Simulation summary

## Mg4In3Ga (P4/mmm, #123), (110) facet, 6.8 Å slab
HSE06 results
work function φ: 3.96 eV